Ti substituting for Al at the Σ11 (113)[1-10] symmetric tilt grain boundary in L12 Al3Sc, 0.9 solute atoms per nm²
functional: LDA + Landauer transport
remark: the same calculation in r2SCAN missed its lab check on pure metals' clean boundaries; the functionals differ widely on the added resistance; what a magnetic solute adds depends strongly on the functional; the functionals differ on the solute's moment; may not be converged; its magnetic state is unsure
solute-induced increase in specific grain boundary resistance: 0 fΩ m²
ASR (area-specific resistance): 1.71 fΩ m²
mean electron reflection probability: 49.5 %
Landauer conductance divided by cross-sectional area: 0.2891 ×10¹⁵ S/m²

Sc-doped Σ13 (431)[-111] symmetric tilt grain boundary of bcc Mo, substituting for Mo, 0.99 solute atoms per nm²
functional: r²SCAN + Landauer transport
remark: this method missed its lab check on pure metals' clean boundaries; may not be converged
solute-induced increase in specific grain boundary resistance: 0.021 fΩ m²
ASR (area-specific resistance): 0.831 fΩ m²
mean electron reflection probability: 49.6 %
Landauer conductance divided by cross-sectional area: 0.5971 ×10¹⁵ S/m²

Ti substituting for Al at the Σ5 (310)[001] symmetric tilt grain boundary in θ-CuAl2, 2.2 solute atoms per nm²
functional: PBEsol + Landauer transport
remark: the same calculation in r2SCAN missed its lab check on pure metals' clean boundaries; may include another fault beside the boundary; may not be converged
solute-induced increase in specific grain boundary resistance: 0.364 fΩ m²
ASR (area-specific resistance): 0.811 fΩ m²
mean electron reflection probability: 43.7 %
Landauer conductance divided by cross-sectional area: 0.5383 ×10¹⁵ S/m²

O impurity at the bcc W Σ5 (310)[001] symmetric tilt GB, interstitial, 3.15 solute atoms per nm²
functional: PBEsol + Landauer transport
remark: the same calculation in r2SCAN missed its lab check on pure metals' clean boundaries; the solute changed the boundary's structure; may not be converged
solute-induced increase in specific grain boundary resistance: 0.34 fΩ m²
ASR (area-specific resistance): 1.37 fΩ m²
mean electron reflection probability: 56.5 %
Landauer conductance divided by cross-sectional area: 0.4136 ×10¹⁵ S/m²

nickel at the Σ3 (111) coherent twin boundary with a [1-10] tilt axis in fcc rhodium, substituting for Rh, 3.2 solute atoms per nm²
functional: r²SCAN + Landauer transport
remark: this method missed its lab check on pure metals' clean boundaries; what a magnetic solute adds depends strongly on the functional; the functionals differ on the solute's moment; may not be converged
solute-induced increase in specific grain boundary resistance: 0.0909 fΩ m²
ASR (area-specific resistance): 0.165 fΩ m²
mean electron reflection probability: 26.7 %
Landauer conductance divided by cross-sectional area: 1.622 ×10¹⁵ S/m²

Cl at the (10-13)[1-210] symmetric tilt grain boundary in hcp Ru, substituting for Ru, 2.25 solute atoms per nm²
functional: PBEsol + Landauer transport
remark: the same calculation in r2SCAN missed its lab check on pure metals' clean boundaries; may not be converged
solute-induced increase in specific grain boundary resistance: 0.16 fΩ m²
ASR (area-specific resistance): 0.480 fΩ m²
mean electron reflection probability: 45.6 %
Landauer conductance divided by cross-sectional area: 0.9496 ×10¹⁵ S/m²

W at the Σ3 (112)[1-10] symmetric tilt grain boundary in fcc Ir, substituting for Ir, 1.38 solute atoms per nm²
functional: PBEsol + Landauer transport
remark: the same calculation in r2SCAN missed its lab check on pure metals' clean boundaries; the solute hardly binds there; the solute's site lies off the boundary plane; may not be converged
solute-induced increase in specific grain boundary resistance: 0.056 fΩ m²
ASR (area-specific resistance): 0.619 fΩ m²
mean electron reflection probability: 55.5 %
Landauer conductance divided by cross-sectional area: 0.8965 ×10¹⁵ S/m²

Sn substituting for Al at the Σ3 (111)[1-10] symmetric tilt grain boundary in CsCl-type NiAl, 7.04 solute atoms per nm²
functional: LAK + Landauer transport
remark: the same calculation in r2SCAN missed its lab check on pure metals' clean boundaries; may not be converged
solute-induced increase in specific grain boundary resistance: -0.061 fΩ m²
ASR (area-specific resistance): 0.657 fΩ m²
mean electron reflection probability: 41.4 %
Landauer conductance divided by cross-sectional area: 0.6310 ×10¹⁵ S/m²

RuAl (CsCl-type) Σ9[1-10](221) STGB with Co on Al sites, 3.75 solute atoms per nm²
functional: PBEsol + Landauer transport
remark: the same calculation in r2SCAN missed its lab check on pure metals' clean boundaries; what a magnetic solute adds depends strongly on the functional; may not be converged
solute-induced increase in specific grain boundary resistance: 0.35 fΩ m²
ASR (area-specific resistance): 1.17 fΩ m²
mean electron reflection probability: 61.7 %
Landauer conductance divided by cross-sectional area: 0.5280 ×10¹⁵ S/m²

B-doped Σ7 (111) twist grain boundary in fcc Cu, interstitial, 2.58 solute atoms per nm²
functional: PBEsol + Landauer transport
remark: the same calculation in r2SCAN missed its lab check on pure metals' clean boundaries; the solute changed the boundary's structure; may not be converged
solute-induced increase in specific grain boundary resistance: 0.131 fΩ m²
ASR (area-specific resistance): 0.237 fΩ m²
mean electron reflection probability: 20.9 %
Landauer conductance divided by cross-sectional area: 0.8819 ×10¹⁵ S/m²

Zn substitutionals on Ti sites at the (131) TB in C54 TiSi$_{2}$, 2.74 solute atoms per nm², with a the shortest axis and c the longest
functional: PBEsol + Landauer transport
remark: the same calculation in r2SCAN missed its lab check on pure metals' clean boundaries; may not be converged
solute-induced increase in specific grain boundary resistance: 0.49 fΩ m²
ASR (area-specific resistance): 2.41 fΩ m²
mean electron reflection probability: 60.0 %
Landauer conductance divided by cross-sectional area: 0.2488 ×10¹⁵ S/m²

(011)-twinned MnP-type NiSi with Si replaced by Zn at the twin boundary, 1.51 solute atoms per nm²
functional: r²SCAN + Landauer transport
remark: this method missed its lab check on pure metals' clean boundaries; the solute hardly binds there; the solute's site lies off the boundary plane; may not be converged
solute-induced increase in specific grain boundary resistance: 0.44 fΩ m²
ASR (area-specific resistance): 2.28 fΩ m²
mean electron reflection probability: 56.2 %
Landauer conductance divided by cross-sectional area: 0.2464 ×10¹⁵ S/m²